We ran r2SCAN on Gd11LuAl20O48 (F222, No. 22) and found that its calculated band gap is 4.8 eV.